Calculated properties

crystal  case  functional  remark  result
hydroxyl-terminated α-Al₂O₃(0001) at a bridging OH coverage of 15.3 nm⁻²  C atom (in C8H11O2Si; bonded to 2 C and Si) of the adsorbed product of the step O-H* + SiPh(OMe)3 → O-SiPh(OMe)2* + MeOH, at a coverage of 0.73/nm²  r2SCAN+rVV10  the product may have lower forms  d(C–C) 1.40 Å; internuclear distance of the carbon-silicon bond 1.87 Å; z coordinate relative to the highest non-hydrogen atom of the slab without adsorbate 2.6 Å
gas-phase dissociative ionization e⁻ + GeMe3(NEt2) → GeMe2(NEt2) + CH3⁺ + 2 e⁻  -  B2GP-PLYP-D3(BJ)//ωB97X-D3(BJ)  not checked against measurements  thermodynamic threshold (T = 0 K) 13.00 eV